DFT results

HfNbO9Sr3Ta (Amm2) | PBE | N(E) within ~0.4 eV of EF: 0.189 states/eV per atom
(100) Al4Sr surface (I4/mmm), 4.4 Å slab | PET-MAD-S 1.6 (machine-learned potential) | surface energy per unit area: 0.89 J m-2